Computed values

VRuTe3 (space group #148) by r2SCAN meta-GGA (remark: doubtful: the cell and its end members may not have kept one structure) => energy relative to the composition-weighted average of Ru2Te3 and V2Te3 in their R-3 forms -1.571 meV atom⁻¹
NaF3 (space group #166) by HSE12 => calculated band gap 4.92 eV
TiSiC2 (space group #160) by PET-MAD-S 1.6+D3(BJ) (machine-learned potential) => single-crystal elastic constant C44 69.62 GPa, Poisson's ratio (Voigt–Reuss–Hill average) 0.266
VRu, (110)-cut slab, about 8 Å thick, with manganese in place of the outermost ruthenium by r2SCAN meta-GGA (remark: doubtful) => near-Fermi-level density of states (DOS, window half-width ≈ 0.2 eV) 0.779 states/eV per atom, spin polarization around the Fermi energy -50.22 %, maximum spin magnetic moment on a single atom 2.919 μ_B
La2Pd4Sn3Ge (space group #21), Zn at the Sn position (ZnSn) (4-fold site), 1 of 9 replaced by r2SCAN+D3(BJ) (remark: doubtful: it includes the strain energy of another functional's geometry) => energy of substitution 0.24 eV
Cs2TlMnCl6 (space group #225), neutral vacant Cl site (VCl), 40-atom simulation cell by r2SCAN meta-GGA => average outward displacement of the defect's nearest neighbors 0.233 Å, displacement d_max of the most displaced host atom 0.280 Å
Sr2PtH6 (space group #64), (110) surface, 5.1 Å thick film by HSE06 hybrid DFT => height difference between the highest and lowest nuclei in the film 4.471 Å, minimum interatomic distance 1.648 Å
BaVAsO6 (space group #149), (11-20) surface, 5.0 Å thick film by HSE06 hybrid DFT => calculated band gap 4.76 eV
Ag3SeF2 (space group #71) by r2SCAN meta-GGA => volume per atom 16.8 A^3/atom
NpPd2Si2 (space group #139), (100) surface, 4.0 Å thick film by r2SCAN meta-GGA (remark: not the ground state) => magnetic moment per atom 0.81 μB per atom
AlVO4 (space group F-43m), Ge substituting for Al, 25% Ge by r2SCAN+rVV10 => net magnetic moment of the simulation cell (spin only) 1 μ_B, maximum spin magnetic moment on a single atom 0.259 μ_B
TaV5W6, (001)-cut slab, slab thickness ca. 13 Å, Miller indices {110} in the underlying cubic lattice, Hf substitution at the outermost V positions by DFT (PBEsol) => WF 4.78 eV
BaSi2 (space group #12), Ge at the Si position (GeSi) (site 2 of 2), 1 of 16 replaced by optB88-vdW (remark: doubtful: it includes the strain energy of another functional's geometry) => energy of substitution -0.25 eV
Ti3Nb2W2N7 (space group #156), Ta at the Nb position (TaNb) (site 1 of 2), x_Ta = 25% by HSE06 hybrid DFT => near-Fermi-level density of states (DOS, window half-width ≈ 0.4 eV) 0.262 states/eV per atom
TiV2C2 (space group #71), (010) surface, 4.0 Å thick film by MS-PBEl (remark: doubtful: it includes the strain energy of another functional's geometry) => E_surf 2.35 J/m²
Sb4STe5, neutral vacant Sb site (VSb) (site 3 of 4) in a sheet, 20-atom simulation cell by DFT (PBEsol) => distance between the outermost atomic planes 7.305 Å, average outward displacement of the defect's nearest neighbors -0.141 Å, displacement d_max of the most displaced host atom 0.382 Å
MgY3Pd2CuAl2 (space group #38), (110) surface, 7.5 Å thick film by r2SCAN meta-GGA => ⟨dNN⟩ 2.682 Å, height difference between the highest and lowest nuclei in the film 6.876 Å, minimum interatomic distance 2.500 Å
CaRhSb2 (space group #129), (100) surface, 10.8 Å thick film by DFT-LDA (remark: doubtful) => near-Fermi-level density of states (DOS, window half-width ≈ 0.2 eV) 0.508 states/eV per atom
CaMnAsH (space group #129), (100) surface, 5.7 Å thick film by DFT (PBEsol) => E_surf 1.29 J/m²
PtPd12Bi3 (space group #123), neutral Pt-on-Pd antisite defect (PtPd) (site 3 of 5), 32-atom simulation cell by WC => near-Fermi-level density of states (DOS, window half-width ≈ 0.4 eV) 0.812 states/eV per atom
TaNb5C3 (space group #146), Ti at the Ta position (TiTa), 1 of 4 replaced by r2SCAN+SOC (remark: doubtful: it includes the strain energy of another functional's geometry) => energy of substitution -0.07 eV
Y3AlN (space group #221) by HSE06 hybrid DFT => near-Fermi-level density of states (DOS, window half-width ≈ 0.4 eV) 0.339 states/eV per atom
LaAuGa2 (space group #166), In at the Ga position (InGa), 1 of 16 replaced by vdW-DF-cx => near-Fermi-level density of states (DOS, window half-width ≈ 0.4 eV) 0.481 states/eV per atom
Pt5Pd2Zn (space group #55), Mn at the Pt position (MnPt) (site 3 of 3), x_Mn = 5% by HSE06 hybrid DFT (remark: doubtful) => net magnetic moment of the simulation cell (spin only) 11.37 μ_B